Simulation summary

Calculations on the second intermediate in the aqueous cleavage of the P-O bond of PO(OH)2-OPO(OH)2 (a cluster model of phosphosilicate glass) by HF (3 further explicit waters, etchant at 1 mol/L, associative path; at this point: adduct) with B3LYP-D4/C-PCM yield a P–O(leaving group) distance of 1.789 Å, a d(P–F) of the new bond of 1.649 Å and an angle between the newly formed bond and the leaving-group bond of 178 °. With B3LYP-D4/C-PCM, we obtain for aqueous [PH(O)(OH)-OPH(O)2]⁻ (before any attack on the bond shown by the dash) a P–O(leaving group) distance of 1.598 Å. Calculations on the second transition state in the aqueous cleavage of the P-O bond of PO(OH)2-OPO(OH)2 (a cluster model of phosphosilicate glass) by acid hydrolysis with H3O⁺ (3 further explicit waters, etchant at 1 mol/L, associative path; at this point: P-O breaks and 3 H transfers) with B3LYP-D4/C-PCM yield a P–O(leaving group) distance of 2.128 Å and an abs(ν_imag) of 201 cm⁻¹. With B3LYP-D4/C-PCM, we obtain for the intermediate in the aqueous cleavage of the P-O bond of PH(O)(OCH2CH3)-OCH2CH3 by OH⁻ (3 further explicit waters, etchant at 1 mol/L, associative path; at this point: adduct) a P–O(leaving group) distance of 1.818 Å. With B3LYP-D4/C-PCM, we obtain for the first intermediate in the aqueous cleavage of the P-O bond of PO(OH)2-OPO(OH)2 (a cluster model of phosphosilicate glass) by HF (3 further explicit waters, etchant at 1 mol/L, associative path; at this point: adduct) a P–O(leaving group) distance of 1.871 Å, a d(P–F) of the new bond of 1.679 Å and an angle between the newly formed bond and the leaving-group bond of 170 °. With B3LYP-D4/C-PCM, we obtain for the second transition state in the aqueous cleavage of the P-O bond of PO(OH)2-OPO(OH)2 (a cluster model of phosphosilicate glass) by F⁻ (3 further explicit waters, etchant at 1 mol/L, associative path; at this point: P-O breaks and 2 H transfers) a P–O(leaving group) distance of 2.115 Å and an abs(ν_imag) of 138 cm⁻¹. Calculations on the first transition state in the aqueous cleavage of the P-O bond of PO(OH)2-OSi(OH)3 (a cluster model of phosphosilicate glass) by HF (3 further explicit waters, etchant at 1 mol/L, associative path; at this point: P-F forms and H transfer) with B3LYP-D4/C-PCM yield a P–O(leaving group) distance of 1.574 Å, an abs(ν_imag) of 187 cm⁻¹, an internuclear distance of the nascent P–F bond of 2.022 Å and an angle between the forming bond and the leaving-group bond of 84 °. Calculations on the first transition state in the aqueous cleavage of the P-O bond of PO(OH)2-OSi(OH)3 (a cluster model of phosphosilicate glass) by HF with H3O⁺ (3 further explicit waters, etchant at 1 mol/L, its parts already together, associative path; at this point: P-F forms and H transfer) with B3LYP-D4/C-PCM yield a P–O(leaving group) distance of 1.567 Å, an abs(ν_imag) of 162 cm⁻¹, an internuclear distance of the nascent P–F bond of 2.015 Å and an angle between the forming bond and the leaving-group bond of 83 °. Calculations on the third transition state in the aqueous cleavage of the P-O bond of PO(OH)2-OSi(OH)3 (a cluster model of phosphosilicate glass) by HF with H3O⁺ (3 further explicit waters, etchant at 1 mol/L, its parts already together, associative path; at this point: P-O breaks and H transfer) with B3LYP-D4/C-PCM yield a P–O(leaving group) distance of 2.170 Å and an abs(ν_imag) of 206 cm⁻¹. Calculations on gaseous P(OMe)⁺ (doublet, cation of: methoxophosphorus) with ωB97X-D3(BJ) yield a distance between the phosphorus and oxygen atoms of 1.514 Å. Calculations on gaseous POBr2⁺ (singlet, cation of: dibromooxophosphorus) with ωB97X-D3(BJ) yield a distance between the phosphorus and oxygen atoms of 1.438 Å, a distance between the central P atom and a coordinating Br atom of 2.070 Å, a θ(Br–P–Br) of 113 ° and a bromine–phosphorus–oxygen angle of 123 °. Calculations on the second transition state in the aqueous cleavage of the P-O bond of PO(OH)2-OSi(OH)3 (a cluster model of phosphosilicate glass) by F⁻ (3 further explicit waters, etchant at 1 mol/L, associative path; at this point: P-O breaks and H transfer) with B3LYP-D4/C-PCM yield a P–O(leaving group) distance of 2.150 Å and an abs(ν_imag) of 175 cm⁻¹. Calculations on gaseous POBr2⁻ (singlet, anion of: dibromooxophosphorus) with ωB97X-D3(BJ) yield a distance between the phosphorus and oxygen atoms of 1.478 Å, a distance between the central P atom and a coordinating Br atom of 2.409 Å, a θ(Br–P–Br) of 95 ° and a bromine–phosphorus–oxygen angle of 106 °. Calculations on the intermediate in the aqueous cleavage of the P-O bond of PO(OH)2-OSi(OH)3 (a cluster model of phosphosilicate glass) by water (helped by H3PO4) (3 further explicit waters, etchant at 1 mol/L, associative path; at this point: adduct) with B3LYP-D4/C-PCM yield a P–O(leaving group) distance of 1.751 Å. With ωB97X-D3(BJ), we obtain for gaseous P(O)H2⁺ (singlet, cation of: dihydridooxophosphorus) a distance between the phosphorus and oxygen atoms of 1.438 Å, a distance between the central P atom and a coordinating H atom of 1.409 Å, a θ(H–P–H) of 116 ° and a hydrogen–phosphorus–oxygen angle of 122 °. Calculations on gaseous PO2⁺ (singlet, cation of: phosphorus dioxide) with ωB97X-D3(BJ) yield a distance between the central P atom and a coordinating O atom of 1.428 Å and a θ(O–P–O) of 180 °.